DD-RSH-CAM predicts that Cr on As's site in monoclinic As2Se3 (space group P21/c) (on the 4e site with 3 Se neighbours at a mean 2.42 Å) has a distance from the Cr atom to its nearest neighbour, Se (charge +1) of 2.43 Å, a displacement of the Cr atom from the lattice site (charge +1) of 0.76 Å, a distance from the Cr atom to its nearest neighbour, Se (charge 0) of 2.43 Å, a displacement of the Cr atom from the lattice site (charge 0) of 0.42 Å, a distance from the Cr atom to its nearest neighbour, Se (charge -1) of 2.55 Å and a displacement of the Cr atom from the lattice site (charge -1) of 0.36 Å.